Computed values

With r²SCAN+rVV10, we obtain for Cs2 O2 Se2 U1 in C2/m, monoclinic (for T = 300 K) a κ_ph ∥ a of 1.3 W/m·K, a κ_L,b of 2.2 W/m·K and a κ_L along c of 1.0 W/m·K.
With DFT (r2SCAN), we obtain for TbRh2Ge2 in I4/mmm a one-dimensional rms displacement of Tb atoms at 298 K of 0.084 Å, a one-dimensional rms displacement of Rh atoms at 298 K of 0.069 Å and a one-dimensional rms displacement of Ge atoms at 298 K of 0.071 Å.